Simulation summary

* a free-standing (011) film of 8 cation layers cut from polar orthorhombic (Pca21) Hf0.5Zr0.5O2, polar axis c, Hf and Zr in alternate planes, 1×2 cell, with 1 × (O²⁻ added on the positive face and O²⁻ taken off on the negative face) per 75 Å² cell: one-shot HSE06 on r2SCAN+rVV10 orbitals and geometries (remark: this method missed its lab check; the k-mesh can miss a band edge) ionization energy (IE) from the bulk VBM at the face with positive polarization charge 7.12 eV, ionisation potential from the bulk valence band maximum at the negatively polarised face 7.29 eV
* a free-standing (011) film of 8 cation layers cut from monoclinic (P21/c) ZrO2, with 1 × (O replaced by 2 Cl) on each face per 38 Å² cell: r2SCAN+rVV10 (remark: the same calculation in HSE06 missed its lab check; the k-mesh can miss a band edge) ionisation energy from the bulk band edge (mean of both faces) 8.74 eV
* slab model of the tetragonal HfO$_2$ (110) surface (P42/nmc, free-standing, 6 cation layers), -1.5% biaxially strained bare slab, indexed to a 3.6 × 3.6 × 5.2 Å cell: r2SCAN+rVV10 (remark: the same calculation in HSE06 missed its lab check; it may have no barrier to the lower form; only metastable; the k-mesh can miss a band edge) ionisation energy from the bulk band edge (mean of both faces) 8.38 eV
* a free-standing (01-12) film of 8 cation layers cut from α (corundum, R-3c) Al2O3, indexed on a 4.8 × 4.8 × 13.0 Å cell, with 1 NH3 taken up on each face per 24 Å² cell: one-shot HSE06 on r2SCAN+rVV10 orbitals and geometries (remark: this method missed its lab check; sensitive to the arrangement of H; the k-mesh can miss a band edge) ionisation energy from the bulk band edge (mean of both faces) 5.55 eV